Computed values

Crystal, Case, Method, Remark, Isotropic hf interaction constant a of ⁶⁹Ga [MHz], ⁶⁹Ga anisotropic hyperfine parameter b (A∥ = a + 2b) [MHz]
gallium nitride (GaN), "pair made of Al at the Ga position and Li at the Ga position, charge 0, spin 1, about C1 symmetry, nucleus: Ga with 4 N at 1.93 to 1.95 Å, 1.95 Å from the atom with the most spin, the higher in isotropic coupling's size of 2 such", PBEsol on HSE06 geometries, the isotropic part lacks core polarization, -35.5, 0.95
β-Ga2O3, "pair made of Hf at the Ga position and Li at the Ga position, charge 0, spin 1/2, on the Ga site with 6 O at a mean 2.00 Å and the Ga site with 6 O at a mean 2.00 Å, about C1 symmetry, nucleus: Ga with 6 O at 1.93 to 2.06 Å, 2.06 Å from the atom with the most spin", r2SCAN on HSE06 geometries, the isotropic part lacks core polarization; in a test radical the isotropic part was over 25% off the all-electron value, -45.5, -0.71
gallium arsenide (GaAs), "pair made of Si at the Ga position and interstitial H, charge +1, spin 1/2, about C3v symmetry, nucleus: Ga with 4 As at 2.43 to 2.45 Å, 2.43 Å from the atom with the most spin, mean of 3 alike", PBEsol on HSE06 geometries, this charge is never the stable one; the isotropic part lacks core polarization, -26.0, -0.66